Calculated properties

ordered In<sub>0.75</sub>Al<sub>0.25</sub>Sb (space group P3m1), (11-20) face, d<sub>slab</sub> = 6.8 Å | MS-B86bl | E<sub>vac</sub> − E<sub>CBM</sub> 4.18 eV
Cs<sub>2</sub>CaCd<sub>2</sub>S<sub>4</sub> (space group C2/m), (010) face, d<sub>slab</sub> = 8.4 Å | DFT (LDA) | E<sub>vac</sub> − E<sub>CBM</sub> 3.09 eV